| formula | system | functional | remark | EF − E_CBM [eV] |
|---|---|---|---|---|
| F-43m phase of ZnSe with Al-for-Zn substitution at 6.25% of the Zn positions (doping level 1.4×10²¹ cm⁻³) | neutral dopants on a regular lattice, r2SCAN cell of the dopant-free crystal, SOC off | HSE06 on r²SCAN geometries | not checked against measurements; the sampled k-points may miss some valleys | 1.433 |